First-principles data

formula	case	method	remark	A_iso(69Ga) of the atom with the highest spin population, q = 0 [MHz]
an As vacancy near the interface of Al2O3 on As-terminated In0.5Ga0.5As(001)	6.8 Å into the In0.5Ga0.5As from interface 1, the upper As-terminated (001) face of In0.5Ga0.5As against Al2O3, at a site bonded to 2 Ga + 2 In	hybrid DFT (HSE06)	one site in one model; this method missed its lab check	1881.5